Simulation summary

With r²SCAN, we obtain for Li₂O₂ [Pnnm, #58] a magnetic moment of 0.00 μ_B/atom.